| compound | space group | system | functional | remark | result |
|---|---|---|---|---|---|
| TiN | No. 225 | W$_{i}$ center | RPBE on r2SCAN geometries | not checked against measurements | solution energy (against bulk W) 10.87 eV |
| a-InGaZnO$_4$ with an OH site density of 6.9 sites/nm² | - | reaction MoO2Cl2 → MoO2Cl* + Cl* at a full inhibitor layer of aniline (bound by aniline + OH* → C6H6N* + H2O; 4.3 per nm²), less one molecule per cell,, surface cell area 1.16 nm² | optB88-vdW//r2SCAN+rVV10 | not checked against measurements; one patch of a glass that a learned potential made; the slab has a lower form | transition-state energy (relative to the separated reactants) -0.01 eV; activation barrier (from the adsorbed state) 1.09 eV; reaction energy (from the separated reactants to the adsorbed products) -0.60 eV |
| gas-phase dissociative electron attachment e⁻ + GeCl(NMe2)2 → GeCl(NMe2) + NMe2⁻ | - | - | ωB97M-V//ωB97X-D3(BJ) | not checked against measurements | thermochemical threshold energy at 0 K 0.39 eV |
| second activated complex formed as H$_3$PO$_4$ splits the indium–phosphorus bond of InCl$_2$(H$_2$O)-PH$_2$ (a cluster mimicking InP) in aqueous solution | - | 3 further explicit waters, etchant at 1 mol/L, a path on which the metal first binds the new group; at this point: 2 H transfers | ωB97M-V/SMD//B3LYP-D4 | - | In-P Wiberg bond order (bond to the leaving group) 0.77; intrinsic atomic orbital charge on the central In 1.16 e; intrinsic atomic orbital charge on the leaving P 0.04 e |
| hydroxylated m-ZrO$_2$(-111) (4.5 bridging OH nm⁻²) after exchange of 1.5 OH nm⁻² for Cl | - | 1.33 nm² supercell | r2SCAN+rVV10 | - | mean Bader charge before the modification (surface Zr bonded to 1 Cl of the added atoms) 2.67 e; mean Bader charge after the modification (surface Zr bonded to 1 Cl of the added atoms) 2.64 e; mean length of the intact back bonds to O before the modification (surface Zr bonded to 1 Cl of the added atoms) 2.177 Å; mean length of the intact back bonds to O after the modification (surface Zr bonded to 1 Cl of the added atoms) 2.165 Å |
| monoclinic P21/c Hf$_{0.5}$Zr$_{0.5}$O$_2$ with 6.25% cation-site Sc doping and 1.56% of O sites vacant for charge compensation | - | Hf$_{15}$Zr$_{15}$Sc$_2$O$_{63}$ SQS supercell, one configuration, matched to the polar phase's (111) plane at -1% biaxial strain, own lowest-energy orientation | r2SCAN+rVV10 | the monoclinic phase is strongly distorted | volume per cation site 34.75 Å³; mean in-plane stress (positive if tensile) 0.4 GPa |
| oxidation of the Ge–Si bond in the SiGe cluster model Ge(SiH$_3$)(OH)$_2$-SiH$_3$ by H$_2$O$_2$ in aqueous solution | - | 3 further explicit waters, etchant at 1 mol/L, a second alternative to the lowest path found, multistep oxidation | LC-ωPBE-D3(BJ)/SMD//B3LYP-D4 | this method missed its lab check; ωB97M-V's barriers for Ge and SiGe are far above those from measured etch rates | Gibbs energy barrier at 25 °C (largest rise from the reactants or any minimum reached first) 126.1 kJ/mol |
| β-Si$_3$N$_4$(0001) substrate with reactive-site densities of 6.0 NH$_2$/nm² and 6.0 NH/nm² | - | reaction N-H* + SiH2Cl2 → N-SiH2Cl* + HCl (first ligand exchange), 1.50 nm² supercell | transition-state theory on ωB97M-V//r2SCAN+rVV10 with a CCSD(T) cluster correction | r2SCAN+rVV10 missed its lab check on barriers; the products lie above the transition state; the saddle may be that of another motion | log10 of the rate of crossing the barrier in s⁻¹ (from the gas at 1 Torr, per free site, 100 °C) 1.0; log10 of the rate of crossing the barrier in s⁻¹ (from the gas at 1 Torr, per free site, 200 °C) 0.7; log10 of the rate of crossing the barrier in s⁻¹ (from the gas at 1 Torr, per free site, 300 °C) 0.6; log10 of the rate of crossing the barrier in s⁻¹ (from the gas at 1 Torr, per free site, 400 °C) 0.5; log10 of the rate constant of crossing the barrier in s⁻¹ (from the adsorbed state, 100 °C) 8.1; log10 of the rate constant of crossing the barrier in s⁻¹ (from the adsorbed state, 200 °C) 9.0 |
| gas-phase dissociation AlBr3(py)⁻ → AlBr2(py)⁻ (as loosely held pieces) + Br | - | py: pyridine | ωB97M-V//ωB97X-D3(BJ) | not checked against measurements; a ground state's spin is unsure | dissociation energy at 0 K 4.37 eV |
| the reaction cyclo[C(CCH)CHCH(O)CHCH]* + O* → cyclo[C(CC)CHCH(O)CHCH]* + OH* on Ru(10-11) | - | - | RPBE//rev-vdW-DF2 | - | activation barrier from the separately adsorbed reactants 1.80 eV |
| gas-phase dissociative electron attachment e⁻ + InHMe → InMe + H⁻ | - | - | ωB97M-V//ωB97X-D3(BJ) | not checked against measurements | thermochemical threshold energy at 0 K 0.65 eV |
| beta-Ga$_2$O$_3$ | - | (V$_{O}$ + V$_{O}$) complex, 3-fold Ga-coordinated O site (mean distance 1.91 Å) and 3-fold Ga-coordinated O site (mean distance 1.87 Å), total magnetic moment 1 μB for q = +1 and 0 μB for q = 0, metastable configuration for q = 0 | HSE06 | one charge is never the lowest (negative U); the host also self-traps holes; from an extrapolated curve; such barriers missed their lab check, and real ones can be far lower | classical capture barrier from the configuration-coordinate curves (hole capture at charge 0) 1.57 eV |